Simulation summary

crystal; symmetry; case; functional; calculated band gap [eV]
intermetallic Sr8RhAu2(110) slab; C2/m, #12; 7.6 Å thin film; HSE06 hybrid DFT; 0.00
Sc4C2F(11-20) slab; R-3m, #166; 4.9 Å thin film; HSE06 hybrid DFT; 0.00
ordered Ga0.75Al0.25P0.25As0.75; Pmm2, #25; -; r2SCAN meta-GGA; 1.48
TiSn3S7Se; Pm, #6; nanosheet, number of layers: 2; HSE06+D3; 0.95